HSE06 run on polar orthorhombic hafnium oxide (space group Pca21), fluorine–titanium defect pair (F(O)–Ti(Hf)), charge +2, spin 1/2, on the O site with 3 Hf at a mean 2.10 Å, about C1 symmetry, nucleus: O with 1 Ti at 2.10 Å, 2 Hf at 2.16 to 2.33 Å and 1 O at 2.23 Å, with the most spin (remark: the electron may be partly the host's own) finished: atomic p spin population ρ_p (PAW sphere) = 0.501 electrons